DFT (PBE) predicts that the (11$\bar{2}$0) facet of CaCu$_{2}$ZrSn$_{2}$ (R3m) (thickness t = 9.0 Å) has an average nearest-neighbor distance ⟨d$_{NN}$⟩ of 2.690 Å, a z$_{max}$ − z$_{min}$ of the slab's atomic positions of 7.193 Å and a shortest interatomic contact of 2.603 Å.

DFT (PBE) predicts that the (110) facet of HfGeTe$_{4}$ (Cmc2$_{1}$) (thickness t = 11.5 Å) has an average nearest-neighbor distance ⟨d$_{NN}$⟩ of 2.742 Å, a z$_{max}$ − z$_{min}$ of the slab's atomic positions of 11.56 Å and a shortest interatomic contact of 2.582 Å.

DFT (PBE) gives the (11$\bar{2}$0) facet of TaNbC$_{2}$ (P$\bar{6}$m2) (thickness t = 7.8 Å) an average nearest-neighbor distance ⟨d$_{NN}$⟩ of 2.149 Å, a z$_{max}$ − z$_{min}$ of the slab's atomic positions of 6.136 Å and a shortest interatomic contact of 2.052 Å.

PBE+D3(BJ) gives a sheet of NbWSe4 (Pmmn) (2 layers) an average nearest-neighbor distance ⟨d$_{NN}$⟩ of 2.548 Å, a thickness t measured between outermost atomic centres of 9.783 Å and an average interlayer spacing of 6.327 Å.

DFT (PBEsol) predicts that a (001) film of NaCl (roughly 14 Å in thickness, outermost Na sites occupied by Li) has an average nearest-neighbor distance ⟨d$_{NN}$⟩ of 2.612 Å, a thickness t measured between outermost atomic centres of 10.96 Å and a minimum distance d$_{min}$ from a substitution site to any atom in the rest of the slab of 2.450 Å.

DFT (PBE) gives the (11$\bar{2}$0) facet of Co$_{3}$ZnSi$_{5}$ (P3m1) (thickness t = 7.6 Å) an average nearest-neighbor distance ⟨d$_{NN}$⟩ of 2.293 Å, a z$_{max}$ − z$_{min}$ of the slab's atomic positions of 6.391 Å and a shortest interatomic contact of 2.239 Å.

DFT (PBE) predicts that the (11-20) surface of rhombohedral Bi (R-3m) (9.2 Å film) has an average nearest-neighbor distance ⟨d$_{NN}$⟩ of 3.063 Å, a z$_{max}$ − z$_{min}$ of the slab's atomic positions of 6.702 Å and a shortest interatomic contact of 3.059 Å.

DFT (PBEsol) gives the (110) facet of FePt$_{2}$Ni (Pmmm) (thickness t = 8.6 Å) an average nearest-neighbor distance ⟨d$_{NN}$⟩ of 2.582 Å, a z$_{max}$ − z$_{min}$ of the slab's atomic positions of 6.421 Å and a shortest interatomic contact of 2.562 Å.